First-principles data

We ran LDA on a Hg atom occupying an Al lattice site (site 1 of 2) in Al₂Ga₃N₄P [Cm, No. 8] (sublattice concentration 1/6) (remark: doubtful) and found that its total spin magnetic moment of the cell is 0.307 μB and its max. atomic spin moment ms is 0.089 μB.
When a Te atom occupying a S lattice site (site 1 of 3) in a sheet of Pt₂S₃Se (dopant: Te, 5.56%) is calculated with HLE17, the calculated largest gap near EF is 1.645 eV and the calculated E_LUMO − E_HOMO is 1.645 eV.
We ran r2SCAN on the (010) surface of In2AlF6 [C2/m] (3.6 Å film) and found that its surface energy per unit area is 0.32 J/m².
When a Ge atom occupying an Al lattice site in AlCoIrTa [R3m, No. 160] (sublattice concentration 1/8) is calculated with HSE06, the calculated largest gap near EF is 1.063 eV and the calculated E_LUMO − E_HOMO is 0.000 eV.
We ran BEEF-vdW on the (10-10) surface of CoPt [P-3m1] (9.2 Å film) (remark: doubtful: the cells may differ in a second way, such as a distortion that only some of them made, so their differences needn't come from the stated change) and found that its mean density of states in a window of roughly ±0.2 eV centred on EF is 1.019 states/eV per atom, its spin polarisation in the vicinity of the Fermi level is -50.75 % and its max. atomic spin moment ms is 1.922 μB.
We ran PBEsol on a Fe atom occupying a Si lattice site (site 1 of 3) in Nb₅Si₃ [Fmmm, No. 69] (sublattice concentration 1/12) and found that its mean density of states in a window of roughly ±0.4 eV centred on EF is 0.489 states/eV per atom, its spin polarisation in the vicinity of the Fermi level is -6.88 %, its total spin magnetic moment of the cell is 2.029 μB and its max. atomic spin moment ms is 1.745 μB.
We ran HSE06 on InLa₅O₁₂Sc₂ [P1, No. 1] and found that its calculated band gap is 4.94 eV.
We ran PBEsol on a Cr atom occupying an In lattice site in ε-In₂S₃ (sublattice concentration 1/12) and found that its total spin magnetic moment of the cell is 2.997 μB and its max. atomic spin moment ms is 2.755 μB.
We ran rMS-RPBEl on the Mg₂Pt (101) surface [I4/mcm, No. 140] (18.9 Å thick layer) (remark: doubtful) and found that its mean density of states in a window of roughly ±0.2 eV centred on EF is 0.326 states/eV per atom.
We ran optB88-vdW on the (010) surface of BaAgSbSe3 [P21/m] (10.6 Å film) and found that its calculated direct gap Eg,dir is 1.049 eV.
We ran PBEsol on Al₃GaGe₂W₃ [C2, No. 5] and found that its cell volume per atom is 14.9 A^3/atom.
We ran PBEsol on Co3Pt2NiSi3 [P3m1] and found that its lowest zone-center optical phonon frequency (negative if imaginary) is 80.21 cm⁻¹.
When the A-type O₃Tb₂ (10-11) surface (8.3 Å thick layer) is calculated with PBEsol, the average nearest-neighbor distance is 2.174 angstrom, the slab thickness between the outermost nuclei is 7.400 angstrom and the shortest nearest-neighbor distance is 2.064 angstrom.
When a (11-20) slab of Mn₃N (approximately 8 Å thick, with Fe on the outermost Mn sites) is calculated with PBEsol, the average nearest-neighbor distance is 2.009 angstrom, the out-of-plane distance between the outermost atoms is 6.506 angstrom and the substituent–host nearest-neighbor distance in the film is 1.851 angstrom.
When the Pt₅ScZn₄ (110) surface [P4/mmm, No. 123] (6.1 Å thick layer) is calculated with r2SCAN+SOC (remark: doubtful), the mean density of states in a window of roughly ±0.2 eV centred on EF is 0.380 states/eV per atom.
When the (100) surface of Hf4MoGe3 [I4/mcm] (10.4 Å film) is calculated with PBEsol, the mean density of states in a window of roughly ±0.2 eV centred on EF is 0.950 states/eV per atom.